DFT results

Compound  Symmetry  System  Theory  d(Cd–O) for the 5th–6th nearest O atoms [Å]  Bond-stretching force constant k between Cd and its 5th through 6th closest O atoms [eV/Å²]
beta-gallium sesquioxide  No. 12  Cd on the Ga site (Cd_Ga), Ga_oct site, defect charge -1  HSE06  2.31  3.0